{"compound": "monoclinic Ba2AlSiP(010) surface", "space_group": "P2_1/m", "system": "film 4.3 angstroms in thickness", "method": "DFT-HSE06", "computed energy gap [eV]": 0.75}
{"compound": "trigonal hafnium vanadium aluminum carbide HfV3Al2C2", "space_group": "P3m1", "system": "substitutional Ti on the vanadium site (Ti_V) (site 3 of 3), on 1 of 12 sublattice sites", "method": "DFT-HSE06", "substitution energy E_sub [eV]": -0.40}